cubic Cu in Fm3̄m, cubic, Ru-O pair (Ru on Cu's site and interstitial O), cell with 108 lattice sites, defect–defect distance 3.09 Å, 3 bridging host atoms, O 6-fold coordinated to Cu | PBEsol on rescaled r2SCAN geometries (remark: not checked against measurements) | binding energy (positive for attraction) -0.118 eV